First-principles data

r2SCAN+rVV10 predicts that a (010) slab of RhPtGe2 [No. 31] (11.1 Å film) (remark: doubtful: it includes the strain energy of another functional's geometry) has a specific surface energy of 2.30 J/m^2.

HSE06 gives a (10-10) slab of RhNiP [No. 189] (15.3 Å film) a vacuum work function of 4.95 eV.